compound & symmetry & method & remark & result \\
\hline
TeSe & P4/mmm & DFT-LDA & doubtful: it includes the strain energy of another functional's geometry & ΔE_mix vs. Cmmm Te and Cmmm Se 22.51 meV/atom \\
GeSb2SeTe3 & Cm, No. 8 & HSE06@PBE & doubtful: the step to a band edge, which was taken from another method's bands, may not hold here & calculated smallest direct gap 0.306 eV \\